Computed values

| compound | system | theory | remark | log10 of the rate of crossing the barrier in s⁻¹ (from the gas at 1 Torr, per free site, 25 °C) | log10 of the rate of crossing the barrier in s⁻¹ (from the gas at 1 Torr, per free site, 250 °C) | log10 of the rate of crossing the barrier in s⁻¹ (from the gas at 1 Torr, per free site, 600 °C) |
|---|---|---|---|---|---|---|
| a-SiO2 with an areal fluorine density of 4.1×10¹⁴ cm⁻² | etch step (*O)SiF3 + Cl(g) → *O• + SiClF3(g) (Cl• breaking the last Si-O back bond, from the Si side; once the site has reacted with 2 HF), 1.45 nm² cell, Si site starting with 1.56, 1.57 and 1.57 Å bonds to F and one 1.60 Å bond to O | transition-state theory on r2SCAN+rVV10 | this method missed its lab check on barriers; one patch of a glass that a learned potential made; one site of one small amorphous model; semilocal DFT tends to lower or remove radicals' barriers; the products lie above the transition state; the surface is metastable, as it has a lower form; without the halogen atom's spin-orbit coupling | -14.5 | -6.6 | -2.3 |